amorphous Al2O3 with 7.2 OH per nm², WF6 adsorbed on a full inhibitor layer of acetic acid (bound by AcOH + OH* → C2H3O2* + H2O; 5.4 per nm²), less one molecule per cell,, 1.11 nm² cell; r2SCAN+rVV10 (remark: one patch of a glass that a learned potential made; the reference layer relaxed to a lower form; the slab has a lower form); d_min(F_molecule–Al_surface): 3.01 Å; precursor W height above the top non-hydrogen atom of the undisturbed layer: -1.5 Å; Bader net charge of the adsorbate: -0.05 e